We ran r2SCAN+rVV10 on the α-Al2O3(0001)-supported Sn_2 cluster (bare support) (minimum-energy surface-parallel geometry) and found that its minimum intra-cluster Sn-Sn bond length is 2.79 angstrom, its shortest distance to a surface O atom is 2.28 angstrom, its Q_Bader of the cluster is 0.21 e, its net Hirshfeld spin moment of the cluster is 0.0 μB and its cluster/support interaction energy with the isolated cluster kept at its adsorbed geometry (positive for attraction) is 2.39 eV.

When a 3-atom Sn cluster on Mo(110) (lowest flat-lying form) is calculated with r2SCAN+rVV10, the minimum intra-cluster Sn-Sn bond length is 3.00 angstrom, the shortest distance to a surface Mo atom is 2.74 angstrom, the Q_Bader of the cluster is -0.31 e, the net Hirshfeld spin moment of the cluster is 0.0 μB and the cluster/support interaction energy with the isolated cluster kept at its adsorbed geometry (positive for attraction) is 9.78 eV.